Calculated properties

compound	space group	method	volume [Å^3/atom]
Sr₂TaNbO₇	Cm	HSE06 hybrid DFT	17.8